DFT results

amorphous InGaZnO₄ with a low mass density of 5.53 g cm⁻³, In atom (neighbours O at 2.06, 2.11, 2.19 and 2.28 Å; H at 1.80 Å; nearest metal Ga at 3.23 Å; 1.8 Å from the defect) at an O vacancy holding one H (charge 0; as H on metal; the missing O was bonded to 4 In; nearest metals In at 2.2 Å, In at 2.3 Å, In at 2.6 Å, In at 2.7 Å and Ga at 3.6 Å); LAK on r2SCAN geometries (remark: a learned potential made the glass; this form is never the stable one in HSE06); s-orbital spin population in the atom's PAW sphere: 0.010 electrons; p-projected spin density integrated over the atomic PAW sphere: 0.011 electrons; spin-up minus spin-down d occupation in the atom's PAW sphere: 0.001 electrons
a-In–Ga–Zn–O with cation ratio In:Ga:Zn = 2:3:1, In atom (neighbours O at 2.09, 2.10, 2.10 and 2.25 Å; nearest metal Ga at 3.21 Å; 2.03 Å from the defect) with the most spin in its sphere at an O vacancy with one H 3.3 Å away (charge 0; as H on metal; the missing O was bonded to 2 In, 1 Ga and 1 Zn; the metals nearest to the vacant site are In at 1.9 Å, In at 2.0 Å, In at 2.6 Å, In at 2.8 Å and Ga at 3.4 Å); r2SCAN meta-GGA (remark: a learned potential made the glass; this form is never the stable one in HSE06); s-orbital spin population in the atom's PAW sphere: 0.064 electrons; p-projected spin density integrated over the atomic PAW sphere: 0.036 electrons; spin-up minus spin-down d occupation in the atom's PAW sphere: 0.014 electrons
amorphous In-Zn oxide (In:Zn = 2:1), In atom (neighbours O at 2.07, 2.13, 2.15, 2.18 and 2.22 Å; nearest metal In at 2.93 Å; 5.6 Å from the defect) at an O vacancy holding one H (charge 0; as H on metal; the missing O was bonded to 3 In; nearest metals In at 1.8 Å, In at 2.3 Å, In at 2.3 Å, Zn at 3.1 Å and In at 3.5 Å); HSE06 on r2SCAN geometries (remark: a learned potential made the glass; it may ionize in a larger cell; this form is never the stable one in HSE06); s-orbital spin population in the atom's PAW sphere: 0.002 electrons; p-projected spin density integrated over the atomic PAW sphere: 0.001 electrons; spin-up minus spin-down d occupation in the atom's PAW sphere: 0.000 electrons
a-In–Ga–Zn–O with cation ratio In:Ga:Zn = 3:1:1, O atom (neighbours In at 2.14 Å (which has 4 O), In at 2.21 Å (3 O), In at 2.23 Å (5 O), In at 2.28 Å (6 O); 3.11 Å from the defect) at an O vacancy with one H 2.2 Å away (charge 0; as H on metal; the missing O was bonded to 2 In and 1 Ga; the metals nearest to the vacant site are In at 1.7 Å, Ga at 1.9 Å, In at 2.9 Å, Zn at 3.2 Å and In at 3.4 Å); r2SCAN meta-GGA (remark: a learned potential made the glass; it may ionize in a larger cell; this form is never the stable one in HSE06); s-orbital spin population in the atom's PAW sphere: 0.005 electrons; p-projected spin density integrated over the atomic PAW sphere: 0.022 electrons
amorphous In-Zn oxide (In:Zn = 1:5), In atom (neighbours O at 2.15, 2.16, 2.21, 2.22, 2.26 and 2.31 Å; nearest metal Zn at 2.98 Å; 5.68 Å from the defect) at an O vacancy holding one H (charge 0; as H on metal; the missing O was bonded to 1 In and 3 Zn; nearest metals Zn at 1.9 Å, Zn at 2.2 Å, Zn at 2.2 Å, In at 2.7 Å and Zn at 3.1 Å); r2SCAN meta-GGA (remark: a learned potential made the glass; it may ionize in a larger cell; this form is never the stable one in HSE06); s-orbital spin population in the atom's PAW sphere: 0.002 electrons; p-projected spin density integrated over the atomic PAW sphere: 0.000 electrons; spin-up minus spin-down d occupation in the atom's PAW sphere: 0.000 electrons
amorphous Ga-Zn oxide (Ga:Zn = 5:1), O atom (neighbours Ga at 1.84 Å (which has 3 O), Ga at 1.87 Å (4 O), Ga at 1.94 Å (5 O); 2.93 Å from the defect) at an O vacancy with one H 2.5 Å away (charge 0; as H on metal; the missing O was bonded to 2 Ga and 1 Zn; the metals nearest to the vacant site are Ga at 1.7 Å, Ga at 1.8 Å, Zn at 2.4 Å, Ga at 2.9 Å and Ga at 3.1 Å); r2SCAN meta-GGA (remark: a learned potential made the glass; this form is never the stable one in HSE06); s-orbital spin population in the atom's PAW sphere: 0.005 electrons; p-projected spin density integrated over the atomic PAW sphere: 0.057 electrons
amorphous In-Ga-Zn oxide (In:Ga:Zn = 1:2:1), In atom (neighbours O at 2.09, 2.14, 2.14 and 2.14 Å; nearest metal Ga at 3.13 Å; 1.73 Å from the defect) with the most spin in its sphere at an O vacancy with one H 3.7 Å away (charge 0; as H on metal; the missing O was bonded to 1 In and 2 Ga; the metals nearest to the vacant site are In at 1.7 Å, Ga at 1.8 Å, In at 2.7 Å, Ga at 2.8 Å and Ga at 3.2 Å); LAK on r2SCAN geometries (remark: a learned potential made the glass; it may ionize in a larger cell; this form is never the stable one in HSE06); s-orbital spin population in the atom's PAW sphere: 0.076 electrons; p-projected spin density integrated over the atomic PAW sphere: 0.058 electrons; spin-up minus spin-down d occupation in the atom's PAW sphere: 0.007 electrons
amorphous Ga-Zn oxide (Ga:Zn = 1:5), H atom (neighbours Zn at 1.59 Å (which has 3 O), Zn at 1.88 Å (4 O); nearest O at 2.56 and 2.62 Å) at an O vacancy holding one H (charge 0; as H on metal; the missing O was bonded to 4 Zn; nearest metals Zn at 1.9 Å, Zn at 1.9 Å, Zn at 2.2 Å, Zn at 2.7 Å and Zn at 2.9 Å); r2SCAN meta-GGA (remark: a learned potential made the glass; it may ionize in a larger cell; this form is never the stable one in HSE06); s-orbital spin population in the atom's PAW sphere: 0.015 electrons
amorphous In-Ga-Zn oxide (In:Ga:Zn = 1:4:1), H atom (neighbours Ga at 1.66 Å (which has 3 O), Ga at 1.84 Å (4 O); nearest O at 2.69 and 2.72 Å) at an O vacancy holding one H (charge 0; as H on metal; the missing O was bonded to 1 In and 2 Ga; nearest metals Ga at 1.7 Å, Ga at 2.1 Å, In at 3.0 Å, Ga at 3.2 Å and Ga at 3.3 Å); LAK on r2SCAN geometries (remark: a learned potential made the glass; it may ionize in a larger cell; this form is never the stable one in HSE06); s-orbital spin population in the atom's PAW sphere: 0.002 electrons
amorphous In-Ga-Zn oxide (In:Ga:Zn = 1:1:4), Ga atom (neighbours O at 1.86, 1.87 and 1.89 Å; nearest metal Zn at 2.90 Å; 1.8 Å from the defect) with the most spin in its sphere at an O vacancy holding one H (charge 0; as H on metal; the missing O was bonded to 1 Ga and 2 Zn; nearest metals Zn at 1.7 Å, Ga at 1.8 Å, Zn at 2.1 Å, Zn at 3.1 Å and Zn at 3.2 Å); LAK on r2SCAN geometries (remark: a learned potential made the glass; it may ionize in a larger cell; this form is never the stable one in HSE06); s-orbital spin population in the atom's PAW sphere: 0.148 electrons; p-projected spin density integrated over the atomic PAW sphere: 0.118 electrons; spin-up minus spin-down d occupation in the atom's PAW sphere: 0.000 electrons
a-In–Ga–Zn–O with cation ratio In:Ga:Zn = 1:1:2, O atom (neighbours Ga at 1.87 Å (which has 4 O), Zn at 1.95 Å (4 O), In at 2.11 Å (3 O); 3.5 Å from the defect) at an O vacancy holding one H (charge 0; as H on metal; the missing O was bonded to 1 In, 1 Ga and 2 Zn; nearest metals In at 1.6 Å, Zn at 2.3 Å, Zn at 2.4 Å, Ga at 2.4 Å and Ga at 3.5 Å); LAK on r2SCAN geometries (remark: a learned potential made the glass; this form is never the stable one in HSE06); s-orbital spin population in the atom's PAW sphere: 0.008 electrons; p-projected spin density integrated over the atomic PAW sphere: 0.071 electrons